α-quartz SiO2(0001) with 9.7 geminal silanols per nm², N atom (in NH; bonded to H, and to O and Si of the surface) of reacted NH (turned into H2NO (with OH from the slab, on Si)), coverage 0.70 per nm² by PBEsol ΔSCF on r2SCAN+rVV10 geometries (remark: its lab check passed, but had no case like this; other products may be lower) -> nitrogen 1s ionisation energy referred to the adsorbate-free surface's vacuum level after calibration against a single measured line 405.77 eV